La2InSb in Cmcm, orthorhombic
functional: r2SCAN+rVV10
remark: metallic, and in good metals electrons carry most of the heat
Pugh ratio (K/G): 1.92
speed of longitudinal sound waves: 3.77 km/s
transverse speed of sound: 2.09 km/s
average speed of sound: 2.32 km/s
Debye temp.: 213 K
minimum lattice thermal conductivity: 0.42 W m-1 K-1

NiSbAs in Pmn2_1, orthorhombic
functional: r2SCAN
mean atomic volume: 18.6 Å^3/atom

Ba2Sr2Mg3 in R-3m, rhombohedral
functional: r2SCAN
average QTAIM atomic volume of Ba: 38.2 Å³
average QTAIM atomic volume of Sr: 33.7 Å³
average QTAIM atomic volume of Mg: 56.6 Å³

Y5PtGa2 in Pbam, orthorhombic
functional: r2SCAN
ε′(633 nm): -2.8
imaginary part of the dielectric constant at a wavelength of 633 nm: 18

Pd5PtAu6 in Immm
functional: r2SCAN
absorption cross section per unit volume of a small sphere in water from 400 to 700 nm: 20 μm²/μm³
absorption cross section per unit volume of a small sphere in water from 700 to 1350 nm: 4.8 μm²/μm³

YCoP in P-6m2
functional: r2SCAN
Co–P nearest-neighbor distance: 2.21 Å
Y–Co nearest-neighbor distance: 2.99 Å

RbBaBr3 in Pnma, orthorhombic
functional: HSE06
calculated E_g (direct): 5.47 eV
calculated E_g (with SOC): 5.36 eV
calculated smallest direct gap including spin–orbit coupling (SOC): 5.36 eV

CaScZn4 in F-43m, cubic
functional: r2SCAN
calcium electric field gradient (V_zz): 0.00 ×10²¹ V/m²
scandium electric field gradient (V_zz): 0.00 ×10²¹ V/m²
zinc electric field gradient (V_zz): 1.84 ×10²¹ V/m²
asymmetry parameter η of the Zn EFG tensor: 0.00
Zn NQCC (absolute value): 5.42 MHz
highest NQR transition frequency for Zn: 1.63 MHz

C5H6AgN3O2 in Fdd2, orthorhombic
functional: r2SCAN+rVV10
Pugh ratio (K/G): 1.92
speed of longitudinal sound waves: 4.19 km/s
transverse speed of sound: 2.32 km/s
average speed of sound: 2.59 km/s
Debye temp.: 348 K
minimum lattice thermal conductivity: 1.0 W m-1 K-1

Hf3Rh4 in R-3, rhombohedral
functional: r2SCAN
ε′(633 nm): 2.1
imaginary part of the dielectric constant at a wavelength of 633 nm: 20

AgAs in P2_12_12_1, orthorhombic
functional: r2SCAN
silver 4d density of states at the Fermi energy per eV per silver atom: 0.017
arsenic 4s density of states at the Fermi energy per eV per arsenic atom: 0.007
arsenic 4p density of states at the Fermi energy per eV per arsenic atom: 0.084

Pd7SnSb2 in I4/mmm, tetragonal
functional: r2SCAN
interband contribution to ε_2 at 3 eV: 9.3
interband contribution to ε_2 at 5 eV: 6.0